cotunnite-type CaF2, neutral F vacancy (VF), 4c position, (x, y, z) = (0.48, 0.25, 0.84), fluorine-rich environment by r²SCAN -> unrelaxed E_form 7.03 eV, variation of the total magnetic moment 1 Bohr magnetons
CaSiSr (Pnma, #62), neutral Sr vacancy (VSr), Sr-rich conditions by r²SCAN -> unrelaxed E_form 3.57 eV